hybrid DFT (HSE06) predicts that Sn₂MgSrO₆ (R3) (in the MgCdSn₂O₆ lattice) has a conduction-band effective mass of 0.33 m_0.
rVV10 predicts that As₂O₃ (R3m) (-3% [11̄00] uniaxial strain) (remark: doubtful: it relaxed to a cell whose proportions differ from the given one's by over 8%) has a conduction-band effective mass of 0.44 m_0.
TASK gives Al₃Ga₂In₂Sb₇ (R3m) a conduction-band effective mass of 0.07 m_0.
WC gives CdAgPS₄ (I4̄) (in the NaCdPS₄ lattice) a conduction-band effective mass of 0.24 m_0.
DFT (r2SCAN) gives SnMgP₂O₈ (C2/m) (+1% biaxial strain parallel to (010), zero out-of-plane strain) a conduction-band effective mass of 0.57 m_0.
r²SCAN+D4 gives C₅H₄As₂O₃Se₂ (P1̄) (at 2 GPa) a conduction-band effective mass of 1.39 m_0.
rev-vdW-DF2 predicts that SOCl₂ (P2₁/m) (remark: doubtful) has a conduction-band effective mass of 4.91 m_0.
r²SCAN+D3(BJ) predicts that C₁₂H₈O₄S₄ (C222₁) has a conduction-band effective mass of 1.80 m_0.
r²SCAN+D3(BJ) predicts that AuS2Br (C2221) has a conduction-band effective mass of 0.38 m_0.
DFT (r2SCAN) gives NaSrTiNbO6 (F-43m) a conduction-band effective mass of 0.51 m_0.
DFT (PBEsol) predicts that wurtzite-kesterite ZnAg₂SiS₄ (+3% [010] uniaxial strain) has a conduction-band effective mass of 0.19 m_0.
hybrid DFT (HSE06) predicts that zircon-type YbAsO₄ (+3% axial strain along [001] at fixed cross-section) has a conduction-band effective mass of 0.42 m_0.
TM predicts that AgGaKFrCl₆ (F4̄3m) has a conduction-band effective mass of 0.28 m_0.
rVV10 predicts that C₆H₁₀N₄O (P1̄) has a conduction-band effective mass of 2.62 m_0.
DFT (r2SCAN) predicts that MgGeP₂ (I4̄2d) ((001)-plane biaxial strain: +2%) has a conduction-band effective mass of 0.36 m_0.
DFT (PBEsol) gives Al₃InAs₂P₂ (P3m1) (-1% [112̄0] uniaxial strain) a conduction-band effective mass of 0.36 m_0.
rev-vdW-DF2 gives ReCuO₄ (I4₁cd) a conduction-band effective mass of 4.43 m_0.
DFT (r2SCAN) predicts that VLi₃O₄ (P2/c) has a conduction-band effective mass of 3.39 m_0.
DFT-LDA gives Al₆Si₅ (R3̄c) (-1% [0001] uniaxial strain) a conduction-band effective mass of 0.38 m_0.
DFT (r2SCAN) gives delafossite AlCuO₂ (R3̄m) (-1% [0001] uniaxial strain) a conduction-band effective mass of 0.74 m_0.
r²SCAN+rVV10 predicts that HgB2C8N8 (P-3m1) (at 1.5 GPa) has a conduction-band effective mass of 1.20 m_0.
r²SCAN+D3(BJ) gives Ga₃AlS₄I₄ (Cm) (remark: doubtful) a conduction-band effective mass of 0.41 m_0.
DFT (PBEsol) gives BiYO₂Se (Cmcm) ((100)-plane biaxial strain: +1.2%) a conduction-band effective mass of 0.57 m_0.
rVV10 gives IrTeBr (R3m) a conduction-band effective mass of 0.64 m_0.
DFT (r2SCAN) predicts that K2Ca2SbBi (P4mm) has a conduction-band effective mass of 0.23 m_0.
DFT (r2SCAN) gives Cs5AuO2S (P4/mmm) a conduction-band effective mass of 1.00 m_0.
DFT-LDA gives C10H6B2F4N4 (C2/m) (at 2 GPa) a conduction-band effective mass of 3.45 m_0.
DFT (r2SCAN) predicts that ordered AlP₀.₂Sb₀.₈ (I4̄) (at 3 GPa) (remark: doubtful) has a conduction-band effective mass of 0.33 m_0.
DFT (PBEsol) predicts that ordered BaCl₁.₅Br₀.₅ (P3̄m1) has a conduction-band effective mass of 0.42 m_0.
DFT (r2SCAN) gives Y₂S₃ (Fddd) ((001)-plane biaxial strain: +2%) a conduction-band effective mass of 0.51 m_0.
mBEEF gives anatase TiO2 (I41/amd) (+1.12% shear strain between [001] and [100]) a conduction-band effective mass of 0.66 m_0. As measured, unstrained TiO2 (anatase, I41/amd) has an electron mass of 1 m_e (single crystal).
DFT (r2SCAN) predicts that ZrSiC2 (P3m1) has a conduction-band effective mass of 0.33 m_0.